Calculated properties

| compound | case | method | remark | result |
|---|---|---|---|---|
| amorphous HfO2 with 6.7 OH/nm² | reaction O-H* + Hf(NMe2)4 → O-Hf(NMe2)3* + HNMe2 (Hf(NMe2)4 = tetrakis(dimethylamido)hafnium) at a full inhibitor layer of isopropanol (bound by iPrOH + OH* → C3H7O* + H2O; 5.0 per nm²), 1.19 nm² cell, gas at 10 Pa | transition-state theory on optB88-vdW//r²SCAN+rVV10 | not checked against measurements; from a constrained structure, not a true saddle; one patch of a glass that a learned potential made; the final products' energy is unknown; with estimated vibrations | log10 of the net rate per site in s⁻¹ at 150 °C, ignoring competing reactions -47.0; log10 of the net rate per site in s⁻¹ at 250 °C, ignoring competing reactions -39.0; log10 of the net rate per site in s⁻¹ at 350 °C, ignoring competing reactions -33.6 |
| clean TiN(100) | Mo(CO)6 adsorbed on a full inhibitor layer of pyrrole (bound by pyrrole → C4H4N* + ½ H2; 3.9 per nm²), 1.78 nm² cell | r²SCAN+rVV10 | not checked against measurements; the inhibitors move aside, over an unknown barrier | energy change on adsorption of the intact molecule (negative if bound) -0.67 eV |
| SiO2 (amorphous, Si-CH3 surface density 4.1/nm²) | bis(ethylbenzene)molybdenum adsorbed, 1.45 nm² cell | optB88-vdW//r²SCAN+rVV10 | not checked against measurements; one patch of a glass that a learned potential made; the slab may have a lower form | energy change on adsorption of the intact molecule (negative if bound) -0.96 eV |